Relaxed structures from a DFT study of a free-standing (001) film of 2 cation layers cut from non-polar orthorhombic (Pbcn) HfO2; indexed on a 4.9 × 5.7 × 5.2 Å cell, bare

They can include metastable forms, forms that only their symmetry keeps from distorting, and reference structures, such as a clean host or a free molecule. Many lattices were held, and may come from another functional. Learned potentials proposed many of the starting structures, and made any amorphous part.

A bulk crystal (HfO2), relaxed in r2SCAN+rVV10 with the lattice free:
{"group": "Pbcn", "cell": {"a": 4.899, "b": 5.708, "c": 5.204}, "sites": [["Hf", "4c", 0, 0.1793, 0.25], ["O", "8d", 0.2261, 0.1048, 0.9234]]}

A film (4 Hf and 8 O atoms), relaxed in r2SCAN+rVV10:
12
Lattice="4.8995 0 0 0 5.7082 0 0 0 18.2" pbc="T T F"
O 3.912 2.55 7.013
O 3.442 5.405 7.016
Hf 4.664 0.975 7.871
Hf 2.691 3.827 7.87
O 1.518 2.038 8.479
O 0.936 4.892 8.477
O 3.969 0.807 9.722
O 3.388 3.661 9.721
Hf 2.214 1.872 10.329
Hf 0.242 4.724 10.328
O 1.464 0.294 11.183
O 0.994 3.149 11.187

A film (4 Hf and 8 O atoms), relaxed in r2SCAN+rVV10:
12
Lattice="4.8995 0 0 0 5.7082 0 0 0 18.2" pbc="T T F"
O 4.087 0.647 6.984
O 1.637 3.501 6.984
Hf 0.487 2.065 7.734
Hf 2.937 4.919 7.734
O 1.528 0.452 8.426
O 3.978 3.306 8.426
O 0.909 2.39 9.774
O 3.359 5.244 9.774
Hf 1.95 0.777 10.466
Hf 4.399 3.632 10.466
O 3.249 2.195 11.216
O 0.8 5.049 11.216

A bulk crystal (HfO2), relaxed in r2SCAN+rVV10 with the lattice free:
{"group": "Fm-3m", "cell": {"a": 5.04}, "sites": [["Hf", "4a", 0, 0, 0], ["O", "8c", 0.25, 0.25, 0.25]]}

A bulk crystal (HfO2), relaxed in r2SCAN+rVV10 with the lattice free:
{"group": "P-43m", "cell": {"a": 5.063}, "sites": [["Hf", "1a", 0, 0, 0], ["Hf", "3c", 0, 0.5, 0.5], ["O", "4e", 0.2302, 0.2302, 0.7698], ["O", "4e", 0.276, 0.276, 0.276]]}

A bulk crystal (HfO2), relaxed in r2SCAN+rVV10 with the lattice free:
{"group": "R3", "cell": {"a": 7.132, "c": 9.04}, "sites": [["Hf", "3a", 0, 0, 0.9755], ["Hf", "9b", 0.1424, 0.3395, 0.3274], ["O", "3a", 0, 0, 0.3389], ["O", "3a", 0, 0, 0.7454], ["O", "9b", 0.0091, 0.5354, 0.2365], ["O", "9b", 0.0678, 0.4838, 0.7705]]}

A bulk crystal (HfO2), relaxed in r2SCAN+rVV10 with the lattice free:
{"group": "Pmn2_1", "cell": {"a": 3.406, "b": 5.131, "c": 3.787}, "sites": [["Hf", "2a", 0, 0.2627, 0.9744], ["O", "2a", 0, 0.446, 0.4807], ["O", "2a", 0, 0.9318, 0.6339]]}
